Computed values

DFT (r2SCAN) predicts that cubic LiPdSi (F-43m) has a density of 5.05 g/cm^3, an energy above the convex hull of competing phases of 244 meV/atom, a cohesion energy of 3.77 eV/atom and a density of states at the Fermi energy of 0.43 per eV per atom.
DFT (r2SCAN) gives orthorhombic LiYSiO4 (Pna2_1) a density of 3.73 g/cm^3, an energy above the convex hull of competing phases of 16 meV/atom and a cohesion energy of 6.36 eV/atom.
In experiments on PbSnS2 (teallite, Pnma), the density is 6.36 g/cm³ (measured on mineral). r2SCAN+rVV10 predicts that rhombohedral PbSnS2 (R-3m) has a density of 6.43 g/cm^3, an energy above the convex hull of competing phases of 53 meV/atom and a cohesion energy of 3.73 eV/atom.
DFT (r2SCAN) predicts that tetragonal Rb2PtH4 (I4/mmm) has a density of 4.20 g/cm^3, an energy above the convex hull of competing phases of -37 meV/atom and a cohesion energy of 2.84 eV/atom.
r2SCAN+rVV10 predicts that AgMgInTe3 (Cm) has a density of 5.21 g/cm^3, an energy above the convex hull of competing phases of 18 meV/atom and a cohesion energy of 3.07 eV/atom.
r2SCAN+rVV10 gives trigonal GeSiH (P-3m1) a density of 3.22 g/cm^3 and a cohesion energy of 3.69 eV/atom.
DFT (r2SCAN) gives hexagonal SrHF (P-62m) a density of 3.96 g/cm^3, an energy above the convex hull of competing phases of 25 meV/atom and a cohesion energy of 4.10 eV/atom.
DFT (r2SCAN) gives triclinic Sr6C20P3 (P-1) a density of 3.18 g/cm^3, a cohesion energy of 6.36 eV/atom and a density of states at the Fermi energy of 0.18 per eV per atom.
r2SCAN+rVV10 gives hexagonal La3TiBi5 (P6_3/mcm) a density of 9.43 g/cm^3, an energy above the convex hull of competing phases of -19 meV/atom, a cohesion energy of 4.34 eV/atom and a density of states at the Fermi energy of 0.33 per eV per atom.
Measurements on LiCoO2 (R-3m) find a density of 5.16 g/cm³ (α-NaFeO2 type). r2SCAN+rVV10 gives layered LiCoO2 (R-3m) a density of 5.17 g/cm^3, an energy above the convex hull of competing phases of -54 meV/atom and a cohesion energy of 4.87 eV/atom.
DFT (r2SCAN) predicts that monoclinic Ba5Zr5Ge2S19 (P2_1) has a density of 4.12 g/cm^3, an energy above the convex hull of competing phases of 33 meV/atom and a cohesion energy of 5.09 eV/atom.
DFT (r2SCAN) predicts that Ca2Pt2Hg (Immm) has a density of 10.01 g/cm^3, an energy above the convex hull of competing phases of -28 meV/atom, a cohesion energy of 4.08 eV/atom and a density of states at the Fermi energy of 0.42 per eV per atom.
r2SCAN+rVV10 gives tetragonal CsHg2Cl5 (I4/mcm) a density of 4.60 g/cm^3, an energy above the convex hull of competing phases of 72 meV/atom and a cohesion energy of 2.29 eV/atom.
vdW-DF3-opt2 predicts that tetragonal RbNa2 (P4/nmm) has a density of 1.39 g/cm^3, an energy above the convex hull of competing phases of 39 meV/atom and a density of states at the Fermi energy of 0.66 per eV per atom.
DFT (r2SCAN) predicts that trigonal Hf2NH (P3m1) has a density of 13.01 g/cm^3, an energy above the convex hull of competing phases of -47 meV/atom, a cohesion energy of 6.21 eV/atom and a density of states at the Fermi energy of 0.17 per eV per atom.
Experimentally, LiBH4 (Pnma) has a density of 0.68 g/cm³. DFT (r2SCAN) predicts that orthorhombic LiBH4 (P2_12_12_1) has a density of 0.72 g/cm^3, an energy above the convex hull of competing phases of 13 meV/atom and a cohesion energy of 3.21 eV/atom.